Calculated properties

We ran HSE06+D3 on BCl$_{3}$ (space group P6$_{3}$/m) (at a pressure of 4 GPa) and found that its change in cell volume is -28.23 %. When RhZr$_{2}$Mg (space group P4mm) (at a pressure of 4.5 GPa) is calculated with r²SCAN, the change in cell volume is -4.223 %. When AlB2As3 (space group I-4m2) (at 7.5 GPa) is calculated with r²SCAN, the change in cell volume is -5.809 %. We ran r²SCAN on Sn$_{4}$CuPd$_{2}$ (space group R$\bar{3}$m) (at a pressure of 2 GPa) and found that its change in cell volume is -2.040 %. When ZrSnSSe3 (space group P3m1) (at 0.5 GPa) is calculated with HSE06+D3, the change in cell volume is -2.384 %. We ran HSE on AlSc$_{2}$YN$_{4}$ (space group R$\bar{3}$m) (at a pressure of 3 GPa) and found that its change in cell volume is -1.376 %. When Ga$_{3}$NAs$_{2}$ (space group P3m1) (at a pressure of 3 GPa) is calculated with GGA-PBEsol, the change in cell volume is -3.300 %. We ran HSE on HgCdS$_{2}$ (space group R3m) (at a pressure of 3 GPa) and found that its change in cell volume is -4.446 %. When Ga$_{4}$InPAs$_{4}$ (space group R3m) (at a pressure of 2 GPa) is calculated with HSE, the change in cell volume is -2.630 %. We ran HSE on Cd$_{2}$SeTe (space group I$\bar{4}$2d) (at a pressure of 1.5 GPa) and found that its change in cell volume is -3.087 %. When PbGe$_{8}$Si$_{3}$ (space group P3m1) (at a pressure of 1 GPa) is calculated with r²SCAN, the change in cell volume is -1.396 %. When Ga3NPSb (space group P3m1) (at 4 GPa) is calculated with r²SCAN, the change in cell volume is -4.493 %. We ran r²SCAN on Mg$_{6}$SO$_{3}$Se$_{2}$ (space group P1) (at a pressure of 3 GPa) and found that its change in cell volume is -10.95 %. When SnScTe (space group P4/nmm) (at a pressure of 4 GPa) is calculated with r²SCAN, the change in cell volume is -5.484 %. When Ga$_{2}$Zn$_{2}$Y (space group I4/mmm) (at a pressure of 4.5 GPa) is calculated with r²SCAN, the change in cell volume is -4.654 %. When ReNCl$_{4}$ (space group I4) (at a pressure of 2 GPa) is calculated with r²SCAN+rVV10, the change in cell volume is -8.435 %.